Computed values

Si(100)-(2×1):H surface (initially one H per dimer atom) with HF added at a coverage of 0.8 nm⁻², recoil ejection of F from the surface, kick along the outward normal to the F atom, which has 1 F-Si bond to the surface and is outermost, 1.18 nm² cell at 0 K, one trajectory after a recoil of 7.33 eV by r²SCAN molecular dynamics → m(F) within the atomic spheres at t = 75.3 fs 0.51 μB